DFT results

compound, space group, system, method, remark, result
B2 MnV, -, -, DFT (r2SCAN), -, bulk modulus B0 261 GPa
Ta6FeSb2, "P-62m, No. 189", -, DFT-PBEsol, -, mean atomic volume 17.6 Å^3/atom
PdAl2, Fm-3m, at 16 GPa, HISS+SOC, -, electronic DOS in a window of about ±0.2 eV centered on the Fermi energy 0.295 states/eV per atom; mean carrier speed at the Fermi energy 13.23 10⁵ m/s
Ag2InGaSeTe3, "P1, No. 1", "P1 ordered phase, 50% dissimilar pairs", DFT-PBEsol, -, heat of formation -0.22 eV/atom
C6H8O4, P1, "+3.6% biaxial strain in the (010) plane, other dimensions held", HSE06+D3, doubtful, average electron effective mass 2.88 m₀
C18H16Cl2N4Pd, P-1, -, DFT (r2SCAN), -, calculated minimum vertical band gap 2.783 eV
BaCo2Ge, "P63/mmc, No. 194", -, DFT-PBEsol, -, mean atomic volume 20.4 Å^3/atom
NbSI2, "C2, No. 5", -, HSE06+D3, -, calculated density 4.944 g/cm^3; mean nearest-neighbour distance 2.489 Å; lattice parameter along the a axis 14.62 Å; length of lattice vector b 4.826 Å; c-axis length 7.495 Å; β (conventional cell) 105.8 deg
WCrNi, "Imma, No. 74", -, optPBE-vdW, -, mean atomic volume 12.7 Å^3/atom
Ni2AgIr4, "Imm2, No. 44", -, DFT (r2SCAN), -, calculated density 17.14 g/cm^3; mean nearest-neighbour distance 2.596 Å; lattice parameter along the a axis 2.709 Å; length of lattice vector b 3.733 Å; c-axis length 19.04 Å; average nearest-neighbor distance at the 12-coordinate Ir site 2.678 Å
CoNiAl4O8, "F-43m, No. 216", -, DFT-PBEsol, not the ground state, electronic DOS in a window of about ±0.4 eV centered on the Fermi energy 0.411 states/eV per atom; electron spin polarization in an energy window around EF -99.97 %; Voigt–Reuss–Hill shear modulus 70.33 GPa; VRH Young's modulus 189.4 GPa; C11 256.5 GPa; C12 179.5 GPa
BaRh2Sb2, "I4/mmm, No. 139", same cell size and shape as BaRh2As2, DFT (r2SCAN), -, electronic DOS in a window of about ±0.2 eV centered on the Fermi energy 0.463 states/eV per atom
Y4Ge2SeS, R3m, -, DFT (r2SCAN), -, calculated energy band gap 0.00 eV
UCo2Ni2In, "C2221, No. 20", -, DFT (r2SCAN), -, mean atomic volume 13.8 Å^3/atom
Ni2Cu4Al, "C2/m, No. 12", -, DFT (LDA), -, electronic DOS in a window of about ±0.2 eV centered on the Fermi energy 0.483 states/eV per atom
TlAlO2, "Ima2, No. 46", same cell size and shape as TlGaO2, DFT (r2SCAN), -, calculated energy band gap 3.11 eV
In4GaAlN3As3, "Cm, No. 8", -, PET-OMAD-S (machine-learned potential), -, mean atomic volume 19.4 Å^3/atom
BaTiS4, "C2/c, No. 15", "+2% biaxial strain parallel to (100), zero out-of-plane strain", hybrid DFT (HSE06), -, calculated minimum vertical band gap 2.453 eV
HfTi4C4P, "I4/mmm, No. 139", -, DFT (r2SCAN), -, calculated density 6.226 g/cm^3; mean nearest-neighbour distance 2.121 Å; lattice parameter along the a axis 3.279 Å; c-axis length 22.27 Å; average nearest-neighbor distance at the 6-coordinate Ti site 2.277 Å
Li2WF6, "P312, No. 149", -, DFT (r2SCAN), -, calculated energy band gap 0.00 eV
TiRh2Al5, Cm, -, DFT-PBEsol, -, mean atomic volume 14.7 Å^3/atom
TiCo, Pm-3m, +1% biaxial strain in the (110) plane, DFT-PBEsol, -, magnetic moment per atom 0.36 μB/atom
Pd3InSnBi, R3, -, PET-OMAD-S (machine-learned potential), -, Voigt–Reuss–Hill shear modulus 12.92 GPa; VRH Young's modulus 37.14 GPa; C11 99.14 GPa; C12 90.59 GPa; C13 105.6 GPa; C33 157.8 GPa
Pt2Al3, P-3m1, "+2.4% uniaxial strain along [0001], other dimensions held", MEAM (force field), -, lowest zone-centre optic mode frequency (negative when imaginary) 128.8 cm^-1
LaYAl2O6, P4/mmm, -, MACE-MPA-0 (machine-learned potential), -, C44 136.0 GPa; Poisson's ratio νH in the Hill approximation 0.238; aggregate compressional wave velocity VP 7.817 km s⁻¹; transverse acoustic velocity vT in polycrystalline form 4.583 km s⁻¹; Debye temperature from elastic wave velocities 686.8 K
HfCo5, "F-43m, No. 216", -, PBEsol+DMFT, -, largest screened d-shell local moment in the paramagnetic phase 1.473 μ_B; max. d-shell μ_inst 1.807 μ_B
Ca3Ti2O7, Imm2, -, DFT-PBEsol, -, hole effective mass (harmonic mean over directions) 1.394 m₀
CsLiTeBr4Cl2, "C2, No. 5", -, hybrid DFT (HSE06), -, average electron effective mass 1.51 m₀
La4Zn4Al3In, Pm, -2.25% uniaxial strain along [100], DFT (r2SCAN), -, first-shell In bond distance (max.) 3.471 Å; ⟨ε⊥⟩ 0.650 %
Mo2WCo5Ni4, Pmm2, -, v2-sregTM, -, calculated energy band gap 0.00 eV
BaSrMgGa2Bi4, "Cm, No. 8", -, SevenNet-l3i5 (machine-learned potential), -, heat of formation -0.45 eV/atom
Ir2Rh3Ag, P3m1, -1.5% uniaxial strain along [0001], PET-MAD-S 1.6 (machine-learned potential), -, strain energy 3.834 meV per atom; axial stress under uniaxial loading (tensile positive) -5.638 GPa